DFT results

β-Si3N4(10-10) (4.5 NH2/nm², 4.5 NH/nm²) after uptake of 3.0 HF/nm² (periodic surface cell, 1.32 nm² in area) was studied in HSE06//r²SCAN+rVV10, where its vacuum level shift relative to the unmodified surface, referenced to the electrostatic potential deep in the slab equals 0.12 eV.

α-quartz SiO2(10-10) with 7.6 vicinal silanols per nm², after adsorbing 4.6 HF per nm² (periodic surface cell, 1.31 nm² in area) was studied in RPBE//r²SCAN+rVV10, where its vacuum level shift relative to the unmodified surface, referenced to the electrostatic potential deep in the slab equals 0.22 eV.

Within HSE06//r²SCAN+rVV10, initially bare 4H-SiC(11-20), after adsorbing 29.8 O per nm² (1.07 nm² cell) (remark: a rebuilt layer, which a real surface needn't reach; r2SCAN+rVV10 missed its lab check on level shifts) is found to have a vacuum level shift relative to the unmodified surface, referenced to the electrostatic potential deep in the slab of 2.12 eV.

Within rev-vdW-DF2//r²SCAN+rVV10, fluorinated anatase TiO2(001), with 4.7 terminal F per nm², after replacing 1.6 O per nm² by 2 F each (1.28 nm² cell) (remark: a rebuilt layer, which a real surface needn't reach) is found to have a vacuum level shift relative to the unmodified surface, referenced to the electrostatic potential deep in the slab of 0.08 eV.

the SrO-terminated (001) face of tetragonal SrTiO3, bare to begin with, after each of 5.0 O per nm² is replaced by 2 Cl (periodic surface cell, 1.21 nm² in area) was studied in RPBE//r²SCAN+rVV10 (remark: a rebuilt layer, which a real surface needn't reach), where its vacuum level shift relative to the unmodified surface, referenced to the electrostatic potential deep in the slab equals 3.37 eV.

a rearranged OH-bearing amorphous Al2O3 surface at an adsorbed HF coverage of 1.8 nm⁻² (periodic surface cell, 1.11 nm² in area) was studied in HSE06//r²SCAN+rVV10 (remark: a rebuilt layer, which a real surface needn't reach; one patch of a glass that a learned potential made), where its vacuum level shift relative to the unmodified surface, referenced to the electrostatic potential deep in the slab equals 0.46 eV.

Within RPBE//r²SCAN+rVV10, germanium (111), monolayer hydrogen-terminated (one H per top Ge atom), after 7.2 H per nm² are replaced by fluorine (periodic surface cell, 1.25 nm² in area) (remark: r2SCAN+rVV10 missed its lab check on level shifts) is found to have a vacuum level shift relative to the unmodified surface, referenced to the electrostatic potential deep in the slab of 2.65 eV.

N/InP(110) with 4.1 N atoms nm⁻² adsorbed on the originally clean surface (periodic surface cell, 1.47 nm² in area) was studied in rev-vdW-DF2//r²SCAN+rVV10 (remark: a rebuilt layer, which a real surface needn't reach; r2SCAN+rVV10 missed its lab check on level shifts), where its vacuum level shift relative to the unmodified surface, referenced to the electrostatic potential deep in the slab equals -0.18 eV.

Within r²SCAN+rVV10, GaN(0001), with NH2 on three in four of the top Ga atoms and NH3 on the rest, after replacing 8.6 NH2 per nm² by Cl (1.05 nm² cell) (remark: the polar slab has an unscreened field) is found to have a vacuum level shift relative to the unmodified surface, referenced to the electrostatic potential deep in the slab of 1.92 eV.

Si(111)(2×2) + 15.6 Br/nm², adsorbed on the bare adatom–rest-atom surface (periodic surface cell, 1.53 nm² in area) was studied in rev-vdW-DF2//r²SCAN+rVV10 (remark: a rebuilt layer, which a real surface needn't reach; r2SCAN+rVV10 missed its lab check on level shifts), where its vacuum level shift relative to the unmodified surface, referenced to the electrostatic potential deep in the slab equals 0.92 eV.